Compound; Symmetry; Case; Functional; Remark; Highest Γ-point phonon frequency [cm⁻¹]
Sc2InAl2N5; R-3m, no. 166; -1.2% biaxial strain in the (0001) plane; DFT (r2SCAN); without LO-TO splitting; 751